| compound | case | method | remark | gain of s electrons in the atom's sphere (relative to the same atom without the defect) |
|---|---|---|---|---|
| amorphous InGaZnO4 (cooled at 270 K/ps) | In atom (with a share of the trapped electrons; neighbours O at 2.09, 2.10 and 2.15 Å; nearest metal In at 2.68 Å; 1.49 Å from the defect) at an O vacancy (charge 0; the missing O was bonded to 3 In and 1 Ga; nearest metals In at 1.5 Å, In at 2.1 Å, In at 2.4 Å, Ga at 2.8 Å and In at 3.7 Å) | r²SCAN | a learned potential made the glass | 0.10 |